1. NaIn2ClBr2 [I4/mmm]: r2SCAN average electronic part of the relative permittivity 4.665, polarization-averaged long-wavelength refractive index 2.160
2. CMo2 [P-3m1]: PBEsol average volume per atom 12.3 Å³/atom
3. HfMoS2Te2 [P-3m1, trigonal]: rVV10+SOC (remark: doubtful) DOS near EF (about ±0.2 eV) 0.825 states/eV per atom, largest single-site spin moment (m_max) 0.007 μ_B
4. ordered ZnTe0.25S0.75 [P63mc, hexagonal]: PBEsol ε(0) 9.8
5. TiOs2Ge [Fm-3m]: RPA@r²SCAN formation energy -0.38 eV/atom
6. Cu2CdSiSe2Te2 [C2, monoclinic]: HISS shear sound speed (polycrystalline) 2.159 km s⁻¹, elastic Debye temperature θD 245.3 K
7. ordered Ge0.1Si0.9 [I-4, tetragonal]: HSE06 calculated bandgap energy 1.14 eV
8. PdNiSn [P4/nmm, tetragonal]: PBEsol DOS near EF (about ±0.2 eV) 0.265 states/eV per atom